First-principles data

1. free-standing ZrO2 slab (parent phase: monoclinic P21/c, orientation: (110), cation layers: 8), HCl coverage of 3 per 39 Å² on each side: one-shot HSE06 on r²SCAN+rVV10 orbitals and geometries (remark: not checked against measurements; sensitive to the arrangement of H; the k-mesh can miss a band edge) ionisation energy (mean of both faces) 8.83 eV, electron affinity (mean of both faces) 4.04 eV, calculated band gap (counting any surface states) 4.8 eV
2. a free-standing (111) film of 2 cation layers cut from monoclinic (P21/c) HfO2, with 4 × (O replaced by 2 F) on each face per 49 Å² cell: r²SCAN+rVV10 (remark: not checked against measurements; it may have no barrier to the lower form; only metastable; the k-mesh can miss a band edge) ionisation energy (mean of both faces) 10.35 eV, electron affinity (mean of both faces) 4.88 eV, calculated band gap (counting any surface states) 5.5 eV
3. a free-standing (100) film of 2 cation layers cut from antipolar orthorhombic (Pbca) Hf0.5Zr0.5O2, indexed on a 10.0 × 5.2 × 5.1 Å cell, Hf and Zr in alternate planes, bare: HSE06 on r²SCAN+rVV10 geometries (remark: not checked against measurements; the k-mesh can miss a band edge) ionisation energy (mean of both faces) 8.22 eV, electron affinity (mean of both faces) 2.90 eV, calculated band gap (counting any surface states) 5.3 eV